At the DFT-r2SCAN level, orthorhombic Tl2PtS2 (Pbam) shows an average volume per atom of 24 Å^3/atom.
According to DFT-r2SCAN, NaN3 (R-3m) has an average volume per atom of 14 Å^3/atom.
At the DFT-r2SCAN level, hexagonal Ti2Ni12P7 (P-6) shows an average volume per atom of 11 Å^3/atom.
According to DFT-r2SCAN, Cu2ZnAsS4 (I-42m) has an average volume per atom of 19 Å^3/atom.
According to DFT-r2SCAN, tetragonal SrIrPdGaSn (P4/nmm) has an average volume per atom of 21 Å^3/atom.
According to r²SCAN+rVV10, TlHfPS5 (P-1) has an average volume per atom of 25 Å^3/atom.
According to DFT-r2SCAN, monoclinic Mg6Pt5Ag (P2/m) has an average volume per atom of 16 Å^3/atom.
At the r²SCAN+rVV10 level, trigonal LiAgBr2 (P3m1) shows an average volume per atom of 27 Å^3/atom.
At the DFT-r2SCAN level, cubic MnRuPdGa (F-43m) shows an average volume per atom of 14 Å^3/atom.
According to r²SCAN+rVV10, monoclinic Tl2Y2ZrSe6 (C2/m) has an average volume per atom of 30 Å^3/atom.
According to DFT-r2SCAN, orthorhombic Pd4GaAs (Pnma) has an average volume per atom of 15 Å^3/atom.
According to DFT-r2SCAN, orthorhombic Ta4Ir5Ga (Pmmm) has an average volume per atom of 16 Å^3/atom.
At the r²SCAN+rVV10 level, CsCaBiI6 (P312) shows an average volume per atom of 50 Å^3/atom.
At the DFT-r2SCAN level, Zr2CuIn (P4/mmm) shows an average volume per atom of 19 Å^3/atom.
At the DFT-r2SCAN level, monoclinic BaIrIn (P21/c) shows an average volume per atom of 30 Å^3/atom.
According to DFT-r2SCAN, hexagonal Y3RhIn5 (P-62m) has an average volume per atom of 24 Å^3/atom.
At the DFT-r2SCAN level, orthorhombic AgSnP14 (Pnma) shows an average volume per atom of 22 Å^3/atom.
According to r²SCAN+U, monoclinic RbNiTc2O8 (C2/m) has an average volume per atom of 17 Å^3/atom.
According to DFT-r2SCAN, monoclinic RbScSiO4 (P21/m) has an average volume per atom of 15 Å^3/atom.
At the DFT-r2SCAN level, trigonal YCo2ZnGe2 (P-3m1) shows an average volume per atom of 16 Å^3/atom.
According to r²SCAN+rVV10, KNa2Ag3Cl6 (C2/m) has an average volume per atom of 22 Å^3/atom.
According to DFT-r2SCAN, tetragonal NiPdPtSn (P4/nmm) has an average volume per atom of 15 Å^3/atom.
At the DFT-r2SCAN level, Hf3In (I4/mmm) shows an average volume per atom of 22 Å^3/atom.
According to DFT-r2SCAN, Ti2FeIr2CuAl2 (P-4m2) has an average volume per atom of 14 Å^3/atom.